Q: What does r²SCAN+U give for monoclinic Sm$_{3}$Ti$_{3}$O$_{8}$Se$_{2}$ (space group P2$_{1}$/m)?
A: The hole mass (along a) is 5.7 m_e.

Task: estimate the r²SCAN result for rhombohedral La$_{2}$MgSiO$_{6}$ (space group R-3).
Answer: hole mass (in the ab plane) 2.1 m_e and hole mass (along c) 1.8 m_e

Q: What does r²SCAN+U give for rhombohedral Rb$_{2}$TlNiF$_{6}$ (space group R-3)?
A: The hole mass (in the ab plane) is 1.4 m_e.

Task: estimate the r²SCAN+U result for AlCrF6 (space group R-3).
Answer: hole mass (in the ab plane) 6.8 m_e and hole mass (along c) 5.3 m_e